First-principles data

- gaseous FeCl3, name: iron trichloride: G0W0@ωB97X-D3(BJ)//ωB97X-D3(BJ) (remark: not checked against measurements) binding energy of occupied level 1, counted from the highest, with levels of like energy grouped 11.6 eV, binding energy of occupied level 2, counted from the highest, with levels of like energy grouped 11.6 eV, binding energy of occupied level 3, counted from the highest, with levels of like energy grouped 12.2 eV, binding energy of occupied level 4, counted from the highest, with levels of like energy grouped 12.3 eV, binding energy of occupied level 5, counted from the highest, with levels of like energy grouped 12.3 eV, binding energy of occupied level 6, counted from the highest, with levels of like energy grouped 12.7 eV
- gaseous C2H5I, name: iodoethane: G0W0@ωB97X-D3(BJ)//ωB97X-D3(BJ) binding energy of occupied level 1, counted from the highest, with levels of like energy grouped 9.6 eV, binding energy of occupied level 2, counted from the highest, with levels of like energy grouped 11.8 eV, binding energy of occupied level 3, counted from the highest, with levels of like energy grouped 13.5 eV, binding energy of occupied level 4, counted from the highest, with levels of like energy grouped 14.0 eV, binding energy of occupied level 5, counted from the highest, with levels of like energy grouped 15.2 eV, binding energy of occupied level 6, counted from the highest, with levels of like energy grouped 16.3 eV
- gaseous CdBr, name: cadmium monobromide: G0W0@ωB97X-D3(BJ)//ωB97X-D3(BJ) (remark: not checked against measurements) binding energy of occupied level 1, counted from the highest, with levels of like energy grouped 8.4 eV, binding energy of occupied level 2, counted from the highest, with levels of like energy grouped 10.1 eV, binding energy of occupied level 3, counted from the highest, with levels of like energy grouped 11.1 eV, binding energy of occupied level 4, counted from the highest, with levels of like energy grouped 11.8 eV, binding energy of occupied level 5, counted from the highest, with levels of like energy grouped 18.7 eV, binding energy of occupied level 6, counted from the highest, with levels of like energy grouped 18.9 eV
- gaseous PdMe2(PMe3), name: dimethyl(trimethylphosphine)palladium: G0W0@ωB97X-D3(BJ)//ωB97X-D3(BJ) (remark: not checked against measurements) binding energy of occupied level 1, counted from the highest, with levels of like energy grouped 7.5 eV, binding energy of occupied level 2, counted from the highest, with levels of like energy grouped 8.4 eV, binding energy of occupied level 3, counted from the highest, with levels of like energy grouped 8.6 eV, binding energy of occupied level 4, counted from the highest, with levels of like energy grouped 8.9 eV, binding energy of occupied level 5, counted from the highest, with levels of like energy grouped 10.5 eV, binding energy of occupied level 6, counted from the highest, with levels of like energy grouped 11.5 eV